DFT results

Within PBEsol, centrosymmetric orthorhombic (Pbcn) HfO2 with Mn dopants on 3.12% of the metal sites and dopant-compensating vacancies on 1.56% of the O sites (stress-free, one quasi-random Hf31MnO63 cell) (remark: not checked against measurements) is found to have a shortest edge of the pseudocubic cell of 4.907 Å, a middle edge of the pseudocubic cell of 5.203 Å and a longest edge of the pseudocubic cell of 5.705 Å.

Within r2SCAN+rVV10, N-substituted t-phase ZrO2 (space group P42/nmc), 3.12% of anion sites N, 1.56% of O sites vacant for charge compensation (clamped to the polar phase's (111) plane at 0% biaxial strain, in its own lowest orientation, Zr32O61N2 cell) (remark: not checked against measurements) is found to have a shortest edge of the pseudocubic cell of 5.092 Å, a middle edge of the pseudocubic cell of 5.094 Å and a longest edge of the pseudocubic cell of 5.189 Å.

Within r²SCAN, monoclinic (P21/c) ZrO2 with Al on 12.5% of the cation sites, Ge on 6.25% of the cation sites and compensating vacancies on 3.12% of the O sites (stress-free, one quasi-random Zr26Al4Ge2O62 cell) (remark: not checked against measurements) is found to have a shortest edge of the pseudocubic cell of 5.115 Å, a middle edge of the pseudocubic cell of 5.122 Å and a longest edge of the pseudocubic cell of 5.319 Å.

antipolar orthorhombic (Pbca) Hf0.5Zr0.5O2 where Sc occupies 6.25% of the cation sites and the O sublattice has 1.56% compensating and 1.56% uncompensated vacancies (stress-free, one quasi-random Hf15Zr15Sc2O62 cell) was studied in r2SCAN+rVV10 (remark: not checked against measurements), where its shortest edge of the pseudocubic cell equals 5.014 Å, its middle edge of the pseudocubic cell equals 5.065 Å and its longest edge of the pseudocubic cell equals 5.230 Å.

t-ZrO2:In (P42/nmc) with 6.25% In on the cation sublattice and 1.56% charge-compensating V_O on the O sublattice (clamped to the polar phase's (111) plane at -2% biaxial strain, in its own lowest orientation, one quasi-random Zr30In2O63 cell) was studied in PBEsol (remark: not checked against measurements), where its shortest edge of the pseudocubic cell equals 5.070 Å, its middle edge of the pseudocubic cell equals 5.074 Å and its longest edge of the pseudocubic cell equals 5.192 Å.

Within PBEsol, polar orthorhombic HfO2 (space group 29) with a cation-site Si fraction of 6.25% (clamped to the polar phase's (001) plane at 0% biaxial strain, in its own lowest orientation, one quasi-random Hf30Si2O64 cell) (remark: not checked against measurements) is found to have a shortest edge of the pseudocubic cell of 4.988 Å, a middle edge of the pseudocubic cell of 5.015 Å and a longest edge of the pseudocubic cell of 5.265 Å.

Within PBEsol, antipolar orthorhombic (Pbca) ZrO2 with Mg on 6.25% of the cation sites and compensating vacancies on 3.12% of the O sites (stress-free, one quasi-random Zr30Mg2O62 cell) (remark: not checked against measurements) is found to have a shortest edge of the pseudocubic cell of 5.027 Å, a middle edge of the pseudocubic cell of 5.097 Å and a longest edge of the pseudocubic cell of 5.206 Å.

Within PBEsol, Hf0.5Zr0.5O2 in the monoclinic P21/c structure, Ge content 6.25% of cation sites, uncompensated oxygen-vacancy content 3.12% of oxygen sites (stress-free, one quasi-random Hf15Zr15Ge2O62 cell) (remark: not checked against measurements) is found to have a shortest edge of the pseudocubic cell of 5.115 Å, a middle edge of the pseudocubic cell of 5.181 Å and a longest edge of the pseudocubic cell of 5.300 Å.

Sc+Ta co-substituted Hf0.5Zr0.5O2 with the tetragonal P42/nmc structure (cation-site fractions: 12.5% Sc, 12.5% Ta) (stress-free, one quasi-random Hf12Zr12Sc4Ta4O64 cell) was studied in PBEsol (remark: not checked against measurements), where its shortest edge of the pseudocubic cell equals 5.050 Å, its middle edge of the pseudocubic cell equals 5.053 Å and its longest edge of the pseudocubic cell equals 5.169 Å.

non-polar orthorhombic (Pbcn) HfO2 with Sn on 6.25% of the cation sites and uncompensated vacancies on 1.56% of the O sites (stress-free, one quasi-random Hf30Sn2O63 cell) was studied in r2SCAN+rVV10 (remark: not checked against measurements), where its shortest edge of the pseudocubic cell equals 4.901 Å, its middle edge of the pseudocubic cell equals 5.199 Å and its longest edge of the pseudocubic cell equals 5.701 Å.

Within r2SCAN+rVV10, La+W co-substituted HfO2 with the tetragonal P42/nmc structure (cation-site fractions: 12.5% La, 6.25% W) (stress-free, one quasi-random Hf26La4W2O64 cell) (remark: not checked against measurements; the tetragonal cell is distorted, and is tetragonal only on average) is found to have a shortest edge of the pseudocubic cell of 5.123 Å, a middle edge of the pseudocubic cell of 5.141 Å and a longest edge of the pseudocubic cell of 5.309 Å.

Within PBEsol, P21/c-phase HfO2 with 50% Zr on cation sites, the dopants filling adjacent cation planes in turn, with the plane normal along the polar phase's b axis (stress-free, Hf16Zr16O64 cell) is found to have a shortest edge of the pseudocubic cell of 5.112 Å, a middle edge of the pseudocubic cell of 5.193 Å and a longest edge of the pseudocubic cell of 5.283 Å.

Within r2SCAN+rVV10, orthorhombic antipolar HfO2 (space group No. 61, Pbca) containing neodymium on 18.8% of its cation sites and charge-balancing oxygen vacancies on 4.69% of its O sites (stress-free, one quasi-random Hf26Nd6O61 cell) (remark: not checked against measurements; the antipolar phase is strongly distorted) is found to have a shortest edge of the pseudocubic cell of 5.120 Å, a middle edge of the pseudocubic cell of 5.162 Å and a longest edge of the pseudocubic cell of 5.246 Å.

scandium-doped HfO2, monoclinic P21/c polymorph, 6.25% cation-site substitution, 1.56% of O sites vacant as compensation (clamped to the polar phase's (111) plane at +2% biaxial strain, in its own lowest orientation, one quasi-random Hf30Sc2O63 cell) was studied in r2SCAN+rVV10 (remark: not checked against measurements), where its shortest edge of the pseudocubic cell equals 4.938 Å, its middle edge of the pseudocubic cell equals 5.098 Å and its longest edge of the pseudocubic cell equals 5.292 Å.

Within r2SCAN+rVV10, the tetragonal (P42/nmc) phase of Hf0.5Zr0.5O2 with cation-site Ga on 6.25% of cation sites and anion-site F on 3.12% of anion sites (stress-free, one quasi-random Hf15Zr15Ga2O62F2 cell) (remark: not checked against measurements) is found to have a shortest edge of the pseudocubic cell of 5.061 Å, a middle edge of the pseudocubic cell of 5.065 Å and a longest edge of the pseudocubic cell of 5.205 Å.

m-Hf0.5Zr0.5O2 (space group P21/c) with substitutional Y at 6.25% and Ti at 3.12% of cation sites plus charge-compensating vacancies at 1.56% of O sites (stress-free, one quasi-random Zr15Hf14Y2TiO63 cell) was studied in LDA (remark: not checked against measurements), where its shortest edge of the pseudocubic cell equals 5.094 Å, its middle edge of the pseudocubic cell equals 5.163 Å and its longest edge of the pseudocubic cell equals 5.233 Å.

Within r2SCAN+rVV10, aluminum-doped tetragonal ZrO2 (P42/nmc), 6.25% of cation sites, with O vacancies on 1.56% (compensating) plus 3.12% (uncompensated) of O sites (stress-free, one quasi-random Zr30Al2O61 cell) (remark: not checked against measurements) is found to have a shortest edge of the pseudocubic cell of 5.055 Å, a middle edge of the pseudocubic cell of 5.055 Å and a longest edge of the pseudocubic cell of 5.170 Å.

HfO2:La,Sc (antipolar Pbca, La = 6.25% of cations, Sc = 6.25% of cations, compensating V_O = 3.12% of O sites) (stress-free, one quasi-random Hf28La2Sc2O62 cell) was studied in PBEsol (remark: not checked against measurements), where its shortest edge of the pseudocubic cell equals 5.009 Å, its middle edge of the pseudocubic cell equals 5.098 Å and its longest edge of the pseudocubic cell equals 5.239 Å.

Within PBEsol, polar orthorhombic (Pca21) ZrO2 with Ba on 3.12% of the cation sites and compensating vacancies on 1.56% of the O sites (clamped to the polar phase's (111) plane at +1% biaxial strain, in its own lowest orientation, one quasi-random Zr31BaO63 cell) (remark: not checked against measurements) is found to have a shortest edge of the pseudocubic cell of 5.073 Å, a middle edge of the pseudocubic cell of 5.111 Å and a longest edge of the pseudocubic cell of 5.298 Å.

Within LDA, vacancy-compensated Ca-doped Pca2₁ ZrO2, Ca on 3.12% of cation sites and vacancies on 1.56% of O sites (clamped to the polar phase's (001) plane at -2% biaxial strain, in its own lowest orientation, one quasi-random Zr31CaO63 cell) (remark: not checked against measurements) is found to have a shortest edge of the pseudocubic cell of 4.920 Å, a middle edge of the pseudocubic cell of 5.110 Å and a longest edge of the pseudocubic cell of 5.240 Å.

Within r2SCAN+rVV10, antipolar orthorhombic HfO2 (Pbca) with 6.25% of the cations replaced by Al and 3.12% of the anions by F (stress-free, one quasi-random Hf30Al2O62F2 cell) (remark: not checked against measurements) is found to have a shortest edge of the pseudocubic cell of 4.980 Å, a middle edge of the pseudocubic cell of 5.040 Å and a longest edge of the pseudocubic cell of 5.187 Å.

strontium-doped ZrO2, monoclinic P21/c polymorph, 3.12% cation-site substitution, 1.56% of O sites vacant as compensation (clamped to the polar phase's (111) plane at +1% biaxial strain, in its own lowest orientation, one quasi-random Zr31SrO63 cell) was studied in PBEsol (remark: not checked against measurements), where its shortest edge of the pseudocubic cell equals 4.950 Å, its middle edge of the pseudocubic cell equals 5.111 Å and its longest edge of the pseudocubic cell equals 5.319 Å.

monoclinic ZrO2 of space group P21/c doped with Y at a 12.5% cation-site fraction and F at a 6.25% anion-site fraction (stress-free, one quasi-random Zr28Y4O60F4 cell) was studied in r²SCAN (remark: not checked against measurements), where its shortest edge of the pseudocubic cell equals 5.213 Å, its middle edge of the pseudocubic cell equals 5.240 Å and its longest edge of the pseudocubic cell equals 5.376 Å.

tetragonal (P42/nmc) HfO2 with Ca on 3.12% of the cation sites and compensating vacancies on 1.56% of the O sites (clamped to the polar phase's (001) plane at -1% biaxial strain, in its own lowest orientation, one quasi-random Hf31CaO63 cell) was studied in PBEsol (remark: not checked against measurements), where its shortest edge of the pseudocubic cell equals 4.971 Å, its middle edge of the pseudocubic cell equals 5.077 Å and its longest edge of the pseudocubic cell equals 5.180 Å.

magnesium-doped HfO2, monoclinic P21/c polymorph, 3.12% cation-site substitution, 1.56% of O sites vacant as compensation (clamped to the polar phase's (111) plane at +1% biaxial strain, in its own lowest orientation, one quasi-random Hf31MgO63 cell) was studied in r2SCAN+rVV10 (remark: not checked against measurements), where its shortest edge of the pseudocubic cell equals 4.917 Å, its middle edge of the pseudocubic cell equals 5.064 Å and its longest edge of the pseudocubic cell equals 5.274 Å.

Within LDA, tetragonal (P42/nmc) Hf0.5Zr0.5O2 with Y on 6.25% of the cation sites and Ta on 6.25% of the cation sites (clamped to the polar phase's (001) plane at 0% biaxial strain, in its own lowest orientation, one quasi-random Hf14Zr14Y2Ta2O64 cell) (remark: not checked against measurements) is found to have a shortest edge of the pseudocubic cell of 5.007 Å, a middle edge of the pseudocubic cell of 5.021 Å and a longest edge of the pseudocubic cell of 5.202 Å.

P42/nmc-phase HfO2 with 12.5% Gd and 6.25% Si cation substitution, compensated by vacancies on 3.12% of the O sites (stress-free, one quasi-random Hf26Gd4Si2O62 cell) was studied in LDA (remark: not checked against measurements; the tetragonal cell is distorted, and is tetragonal only on average), where its shortest edge of the pseudocubic cell equals 5.058 Å, its middle edge of the pseudocubic cell equals 5.062 Å and its longest edge of the pseudocubic cell equals 5.090 Å.

HfO2 (Pca2₁) (clamped to the polar phase's (111) plane at +3% biaxial strain, in its own lowest orientation) was studied in PBEsol (remark: not checked against measurements), where its shortest edge of the pseudocubic cell equals 5.082 Å, its middle edge of the pseudocubic cell equals 5.088 Å and its longest edge of the pseudocubic cell equals 5.303 Å.

Within HSE06, monoclinic (P21/c) ZrO2 with Al on 12.5% of the cation sites and compensating vacancies on 3.12% of the O sites, with the dopants filling adjacent cation planes in turn, normal to the polar phase's b axis (stress-free, Zr28Al4O62 cell) (remark: not checked against measurements) is found to have a shortest edge of the pseudocubic cell of 5.122 Å, a middle edge of the pseudocubic cell of 5.143 Å and a longest edge of the pseudocubic cell of 5.320 Å.

Within PBEsol, aluminum-doped Hf0.5Zr0.5O2, monoclinic P21/c polymorph, 12.5% cation-site substitution, 3.12% of O sites vacant as compensation (clamped to the polar phase's (001) plane at +2% biaxial strain, in its own lowest orientation, one quasi-random Hf14Zr14Al4O62 cell) (remark: not checked against measurements) is found to have a shortest edge of the pseudocubic cell of 5.071 Å, a middle edge of the pseudocubic cell of 5.095 Å and a longest edge of the pseudocubic cell of 5.322 Å.

Within HSE06, t-ZrO2:Co (P42/nmc) with 6.25% Co on the cation sublattice and 3.12% charge-compensating V_O on the O sublattice (stress-free, one quasi-random Zr30Co2O62 cell) (remark: not checked against measurements) is found to have a shortest edge of the pseudocubic cell of 5.075 Å, a middle edge of the pseudocubic cell of 5.079 Å and a longest edge of the pseudocubic cell of 5.168 Å.

chromium-doped Hf0.5Zr0.5O2, monoclinic P21/c polymorph, 12.5% cation-site substitution, 3.12% of O sites vacant as compensation (stress-free, one quasi-random Hf14Zr14Cr4O62 cell) was studied in r²SCAN (remark: not checked against measurements), where its shortest edge of the pseudocubic cell equals 5.089 Å, its middle edge of the pseudocubic cell equals 5.185 Å and its longest edge of the pseudocubic cell equals 5.251 Å.